First-principles data

| Formula | System | Method | Average nearest-neighbor distance [Å] | Minimum first-shell distance around Zr [Å] | Largest Zr–ligand distance in the first coordination shell [Å] |
|---|---|---|---|---|---|
| half-Heusler BiCoZr | ε = +2% along [110], all other strain components zero | r2SCAN | 2.677 | 2.673 | 2.718 |